DFT results

Mo2W5 intermetallic (R-3m), in the Ta2W5 lattice | optB88-vdW | DOS within ~0.2 eV of E_F 0.536 states/eV per atom
alpha-boron suboxide | r2SCAN | calculated E_g (direct) 2.127 eV
C6H8Al2O4 (P-1) | HSE06+D3(BJ) (remark: doubtful: it includes the strain energy of another functional's geometry) | formation energy -0.78 eV/atom
LaFI2 (R3m) | HSE06+D3 (remark: doubtful: two programs disagree under rev-vdW-DF2) | electron band mass 0.84 m_e
Ni3PdPt4Ga4 intermetallic (Cm) | SOGGA | DOS within ~0.4 eV of E_F 0.595 states/eV per atom
NiAlGe (F-43m) | r2SCAN | DOS within ~0.2 eV of E_F 0.329 states/eV per atom | average electron speed at the Fermi level 9.194 10⁵ m/s | VRH shear modulus G 61.32 GPa | Hill-averaged Young's modulus 159.8 GPa | C11 200.6 GPa | C12 102.8 GPa
Mg2CaSrLi2Si2N6 (C2) | r2SCAN | calculated E_g (direct) 3.787 eV
HgCd3S2Se2 (R3m), (11-20)-plane biaxial strain: +1.6% | PET-OMat-S (machine-learned potential) | atomic volume 28.7 A^3/atom
cubic perovskite strontium metasilicate | WC | calculated energy gap 2.99 eV
Pd3Cd7 intermetallic (Im-3m) | r2SCAN | formation energy -0.20 eV/atom
MgLuPd4In2 (R-3m), +0.75% uniaxial strain along [0001] | LDA (VWN) | DOS within ~0.2 eV of E_F 0.380 states/eV per atom
LaSm3N4 (Pm-3m), -1.2% uniaxial strain along [110] | HSE06 | magnetization M 1.88 μB/atom